DFT results

LAK on r2SCAN geometries run on a-InGaZnO₄ (cooling rate 270 K/ps), In atom (bonded to 6 O; 3.21 Å from the defect) at an O vacancy holding two H (charge +2; as one H on metal and a hydroxyl; the missing O was bonded to 1 In, 1 Ga and 2 Zn; nearest metals Ga at 1.8 Å, In at 2.1 Å, Zn at 2.4 Å, Zn at 2.5 Å and In at 3.5 Å) (remark: such values missed their lab check, which had only other elements; a learned potential made the glass) finished: ¹¹⁵In NMR quadrupolar coupling parameter C_Q = -195 MHz